* LiCrSe₂ (R3̄m, No. 166): OFR2 hole mass (harmonic mean over directions) 2.229 m_e, largest spin moment on one atom 3.022 μB
* B₆As₅Sb (Cm, No. 8), ε_biax = +1% in the (001) plane: DFT (r2SCAN) hole mass (harmonic mean over directions) 0.222 m_e, energy relative to the unstrained cell 2.691 meV/atom, mean in-plane stress, positive in tension 3.000 GPa
* Zn₂SnGeO₆ (R3, No. 146): vdW-DF (remark: doubtful) hole mass (harmonic mean over directions) 3.579 m_e
* NaSc2BiO6 (R3): hybrid DFT (HSE06) (remark: doubtful) hole mass (harmonic mean over directions) 3.952 m_e
* nitrous oxide (N₂O) (Pnma, No. 62), [001], [100] shear strain component = +2.25%: r²SCAN+D3(BJ) (remark: doubtful) hole mass (harmonic mean over directions) 3.447 m_e
* cesium auride (CsAu) (Pm3̄m, No. 221), under 8 GPa: DFT (PBEsol) hole mass (harmonic mean over directions) 0.026 m_e
* Ge₂S₃H₂ (R3̄, No. 148), +1.5% biaxial (0001) strain at constant perpendicular cell length: rev-vdW-DF2 (remark: doubtful: two programs disagree under rev-vdW-DF2) hole mass (harmonic mean over directions) 5.926 m_e
* HgIn₄P₄Se (R3m, No. 160): EV93 hole mass (harmonic mean over directions) 0.209 m_e
* SrHfP2O8 (P-3m1): BEEF-vdW hole mass (harmonic mean over directions) 2.251 m_e
* LiNbRhTl (F-43m): MS0 hole mass (harmonic mean over directions) 0.345 m_e
* LaScWO₆ (P312, No. 149): GAM hole mass (harmonic mean over directions) 2.631 m_e
* germanium dioxide (GeO₂) (Pbca, No. 61): DFT (r2SCAN) (remark: doubtful) hole mass (harmonic mean over directions) 3.687 m_e
* V₄Co₅Sb₅ (I4̄, No. 82), ε_biax = +2% in the (100) plane: WC (remark: doubtful) hole mass (harmonic mean over directions) 2.807 m_e
* C₈H₄N₂S₂ (P2₁/c, No. 14), under 6 GPa: r²SCAN+D3(BJ) hole mass (harmonic mean over directions) 1.615 m_e
* C₆H₄Br₂O₂Se (Pc, No. 7), under 0.5 GPa: r²SCAN+D3(BJ) (remark: doubtful: two programs disagree under rVV10) hole mass (harmonic mean over directions) 4.575 m_e
* Na2PtO3 (C2/m): DFT (PBEsol) (remark: doubtful) hole mass (harmonic mean over directions) 1.768 m_e